Computed values

a-SiO2 (4.1 OH/nm²), reaction O-[C4H12NSi]* + Ru(EtCp)2 → O-Ru(EtCp)* + [C4H12NSi]EtCp (Ru(EtCp)2 = bis(ethylcyclopentadienyl)ruthenium) at a full inhibitor layer of bis(dimethylamino)dimethylsilane (bound by SiMe2(NMe2)2 + H* → SiC4H12N* + C2H7N; 2.1 per nm²), less one molecule per cell,, 1.45 nm² of surface per supercell by ωB97M-V//r2SCAN+rVV10 (remark: not checked against measurements; one patch of a glass that a learned potential made; the reference layer relaxed to a lower form; the slab has a lower form) → reaction energy from the separated reactants to the adsorbed products 2.41 eV, reaction energy from the separated reactants to the separated products 3.51 eV
am-InGaZnO4, O atom (neighbours Ga at 1.88 Å (which has 4 O), Zn at 1.97 Å (4 O), In at 2.06 Å (4 O); 2.78 Å from the defect) at an O vacancy (charge +2; the missing O was bonded to 3 In and 1 Ga; nearest metals Ga at 2.1 Å, In at 2.3 Å, In at 2.4 Å, In at 2.5 Å and Zn at 3.1 Å) by LAK on r2SCAN geometries (remark: such values missed their lab check; a learned potential made the glass; includes a lasting rearrangement of the glass; the sign means little, as η is near 1) → NQCC C_Q for ¹⁷O -3.56 MHz, electric field gradient asymmetry parameter 0.94
monoclinic HfO2 in P21/c, Sr on Hf's site, net spin 1 μB at charge -1 and 0 μB at charge -2 by HISS + one-dimensional multiphonon theory with HSE06 coupling (remark: one charge is never the lowest (negative U); the host also self-traps holes; from an extrapolated curve; near or past the s-wave limit, so it only shows fast capture; such values missed their lab check badly, and real capture can be far faster) → hole capture cross section by direct multiphonon emission at 300 K for the defect in charge state -2 6.1e-14 cm²
Ru(0001) whose terrace holds 1.0 Cl atoms per nm², etch step *RuOCl + *Cl → RuOCl2(g) (the Ru is an adatom, and takes Cl from the terrace), periodic surface cell, 1.01 nm² in area by rev-vdW-DF2//r2SCAN+rVV10 (remark: not checked against measurements; a higher saddle may lie on the way; its electronic state is in doubt) → activation energy barrier 1.38 eV, activation energy of the reverse reaction, measured from the adsorbed products 0.53 eV
the aqueous conversion of [Co(C2H3O3)(H2O)4]⁺ (octahedral, quartet, ligand bound by 1 alcohol OH and 1 carboxyl O, protonated at coordinated alcohol O) to [Co(C2H3O3)(H2O)5]⁺ (octahedral, quartet, ligand bound by 1 carboxyl O, protonated at alcohol O), balanced by liquid water; ligand, in any protonation state: glycolate by ωB97M-V/SMD//B3LYP-D4 with 12 explicit outer waters and a learned potential's vibrations (remark: not checked against measurements; unsure by about 10 kJ/mol) → standard Gibbs free energy change at 25 °C 15.0 kJ/mol
Si(100)-(2×1):F with one F per dimer atom, etch step (*Si)2(*SiF)SiF + H2O(g) → (*Si)2SiF(OH) + *SiHF (H2O breaking the Si-Si dimer bond), simulation box with 1.18 nm² in-plane area by transition-state theory on HSE06-D3(BJ)//r2SCAN+rVV10 (remark: r2SCAN+rVV10 missed its lab check on barriers) → log₁₀[r(1 Torr, 25 °C)/s⁻¹] for reaction from the gas phase (r per free site) -9.5, log₁₀[r(1 Torr, 250 °C)/s⁻¹] for reaction from the gas phase (r per free site) -4.4, log₁₀[r(1 Torr, 600 °C)/s⁻¹] for reaction from the gas phase (r per free site) -1.6, log10 k (k in s⁻¹, reaction from the adsorbed state, 25 °C) -6.0, log10 k (k in s⁻¹, reaction from the adsorbed state, 250 °C) 1.6, log10 k (k in s⁻¹, reaction from the adsorbed state, 600 °C) 5.7
non-crystalline SiOCN with 11 atom % H (represented by Si40O40N18C10H14), reaction Si-O + HF → Si-F + H-O of one molecule with one Si-O bond, for cleavage of one 1.63 Å bond selected for a low transition-state energy, where the attacked Si has 4 O neighbors and the departing O has 2 Si neighbors, with an Si–O–Si angle of 144° by r2SCAN on r2SCAN+rVV10 geometries (remark: the same calculation in r2SCAN+rVV10 missed its lab check on reaction energies; the glass is a bond-switching model) → reaction energy relative to the gas-phase molecule and the pristine glass (negative = exothermic) -1.18 eV
a-In-Zn-O (cation ratio In:Zn = 1:3), Zn atom (bonded to 4 O; 2.79 Å from the defect) at an O vacancy holding one H (charge -1; as H on metal; the missing O was bonded to 1 In and 3 Zn; nearest metals Zn at 1.9 Å, Zn at 2.0 Å, Zn at 2.1 Å, In at 2.1 Å and Zn at 3.0 Å) by DFT (r2SCAN) (remark: such values missed their lab check; a learned potential made the glass; it may ionize in a larger cell; metals trap two of the electrons, and in HSE06 such forms are almost never as stable as charge +1) → electric quadrupole interaction constant C_Q(⁶⁷Zn) 30.2 MHz, electric field gradient asymmetry parameter 0.18